First-principles data

Task: estimate the hybrid DFT (HSE06) result for Cs2HgWCl6 (R-3m).
Answer: computed band gap 1.5 eV